{"formula": "GaNb₃", "sg": "Pm-3m", "xc": "LDA", "remark": "doubtful: the k-mesh, or the interpolation on it, may be too coarse", "mean density of states in a window of roughly ±0.2 eV centred on EF [states/eV per atom]": 1.122, "Fermi-surface average of vF [10⁵ m/s]": 3.409}
{"formula": "CuPtV₂Sc₂", "sg": "P4/mmm", "xc": "BLYP", "mean density of states in a window of roughly ±0.2 eV centred on EF [states/eV per atom]": 0.947}
{"formula": "BiTl₂Rb", "sg": "Fm-3m", "case": "ε_biax = +0.8% in the (001) plane", "xc": "PBE", "mean density of states in a window of roughly ±0.2 eV centred on EF [states/eV per atom]": 0.181, "Fermi-surface average of vF [10⁵ m/s]": 5.614, "elastic strain energy [meV atom⁻¹]": 0.211, "mean in-plane stress σ∥ (positive = tensile) [GPa]": 0.172}
{"formula": "WNbS₂Se₂", "sg": "P3m1", "case": "ε_biax = -0.8% in the (0001) plane", "xc": "LDA", "mean density of states in a window of roughly ±0.2 eV centred on EF [states/eV per atom]": 0.464}
{"formula": "TaHfN₂", "sg": "P-6m2", "case": "ε_[0001] = +0.5%, uniaxial", "xc": "PBEsol", "mean density of states in a window of roughly ±0.2 eV centred on EF [states/eV per atom]": 0.314, "Fermi-surface average of vF [10⁵ m/s]": 4.995, "elastic strain energy [meV atom⁻¹]": 0.413, "uniaxial stress (tension positive) [GPa]": 2.631}
{"formula": "ordered Mg₀.₂Cd₀.₈Ag", "sg": "P4/mmm", "case": "-3% (110) biaxial strain, out-of-plane dimension fixed", "xc": "PBE", "mean density of states in a window of roughly ±0.2 eV centred on EF [states/eV per atom]": 0.239}
{"formula": "BiPtHo", "sg": "P4₂/mmc", "xc": "PBEsol", "mean density of states in a window of roughly ±0.2 eV centred on EF [states/eV per atom]": 1.460, "spin polarisation near the Fermi level [%]": -73.32, "maximum site-projected spin moment [μB]": 3.496}
{"formula": "L12 Pt₃Lu", "sg": "Pm-3m", "xc": "PBEsol", "mean density of states in a window of roughly ±0.2 eV centred on EF [states/eV per atom]": 0.675, "Fermi-surface average of vF [10⁵ m/s]": 3.938, "polarization-averaged intraband plasma energy [eV]": 4.900, "direction-averaged ρλ [10⁻¹⁶ Ω m²]": 10.36}
{"formula": "Sn₂SiC", "sg": "Cm", "xc": "r²SCAN+rVV10", "remark": "doubtful: the k-mesh, or the interpolation on it, may be too coarse", "mean density of states in a window of roughly ±0.2 eV centred on EF [states/eV per atom]": 0.273}
{"formula": "VTiSi₄", "sg": "Amm2", "xc": "PBE", "mean density of states in a window of roughly ±0.2 eV centred on EF [states/eV per atom]": 0.514}
{"formula": "ordered Ta₀.₅Nb₀.₅OS", "sg": "Cm", "case": "ε_biax = +2.4% in the (100) plane", "xc": "PBE+D3(BJ)", "mean density of states in a window of roughly ±0.2 eV centred on EF [states/eV per atom]": 0.431, "elastic strain energy [meV atom⁻¹]": 19.74, "mean in-plane stress σ∥ (positive = tensile) [GPa]": 8.184}
{"formula": "Fe₂BSb", "sg": "P2₁", "case": "+2.25% (001) biaxial strain, out-of-plane dimension fixed", "xc": "PBE", "mean density of states in a window of roughly ±0.2 eV centred on EF [states/eV per atom]": 0.637, "spin polarisation near the Fermi level [%]": -40.65, "maximum site-projected spin moment [μB]": 2.375, "mean in-plane stress σ∥ (positive = tensile) [GPa]": 5.320}
{"formula": "TiTaSi2", "sg": "P4/mmm", "xc": "PBEsol", "mean density of states in a window of roughly ±0.2 eV centred on EF [states/eV per atom]": 0.594, "Fermi-surface average of vF [10⁵ m/s]": 4.055, "GH [GPa]": 49.62, "Hill-averaged Young's modulus [GPa]": 133.8, "stiffness matrix element C11 [GPa]": 215.9, "stiffness matrix element C12 [GPa]": 179.7}
{"formula": "Ge₂Au₂Te₅", "sg": "P-3m1", "case": "fixed Ge₂Sc₂Te₅ cell", "xc": "PBE", "mean density of states in a window of roughly ±0.2 eV centred on EF [states/eV per atom]": 0.618}
{"formula": "ZnSiN₂ (zinc silicon nitride)", "sg": "P-6m2", "xc": "optB88-vdW", "mean density of states in a window of roughly ±0.2 eV centred on EF [states/eV per atom]": 0.280, "Fermi-surface average of vF [10⁵ m/s]": 4.667}
{"formula": "Rh₃W", "sg": "P6₃/mmc", "case": "ε_biax = +2% in the (0001) plane", "xc": "PBE", "mean density of states in a window of roughly ±0.2 eV centred on EF [states/eV per atom]": 0.752, "mean in-plane stress σ∥ (positive = tensile) [GPa]": 9.020}